Simulation summary

Calculations on a N dopant on an O site neighboring H in an interstitial position in cubic In2O3 (charge +1, spin 1/2, about C1 symmetry, nucleus: In with 5 O at 2.14 to 2.32 Å and 1 N at 2.15 Å, 2.15 Å from the atom with the most spin) with DD-PBE0 on HSE06 geometries (remark: this charge is never the stable one; the isotropic part lacks core polarization) yield a Fermi contact hyperfine parameter a of ¹¹⁵In of -195 MHz and a ¹¹⁵In anisotropic HF coupling A_aniso (A∥ = A_iso + 2A_aniso) of -2.93 MHz. With DD-PBE0 on HSE06 geometries, we obtain for Mn on Ga's site in InGaZnO4 [P2/m] (Ga and Zn ordered in rows, charge 0, spin 2, about Cs symmetry, nucleus: In with 6 O at 2.14 to 2.25 Å, 3.63 Å from the atom with the most spin, mean of 2 alike) (remark: the isotropic part lacks core polarization) a Fermi contact hyperfine parameter a of ¹¹⁵In of 9.40 MHz and a ¹¹⁵In anisotropic HF coupling A_aniso (A∥ = A_iso + 2A_aniso) of 0.74 MHz.